Computed values

Calculations on an In atom (neighbours O at 2.04, 2.09 and 2.30 Å; nearest metal Zn at 3.12 Å; 2.88 Å from the defect) with the most spin in its sphere at an O vacancy holding one H (charge 0; as H on metal; the missing O was bonded to 1 In, 1 Ga and 2 Zn; nearest metals Ga at 1.9 Å, Zn at 2.4 Å, Zn at 2.5 Å, In at 2.9 Å and Ga at 3.4 Å) in non-crystalline InGaZnO4 formed by cooling at 270 kelvin per picosecond with r²SCAN (remark: not checked against measurements; a learned potential made the glass; this method's Ga and In couplings were 30 to 70% too small in two measured radicals; the isotropic part lacks core polarization; this form is never the stable one in HSE06) yield an A_iso(¹¹⁵In) of 6217 MHz, a ¹¹⁵In hyperfine coupling tensor principal component (smallest in magnitude) of 6114 MHz, a ¹¹⁵In hyperfine coupling tensor principal component (intermediate in magnitude) of 6115 MHz and a ¹¹⁵In A-tensor principal value (largest by absolute value) of 6424 MHz.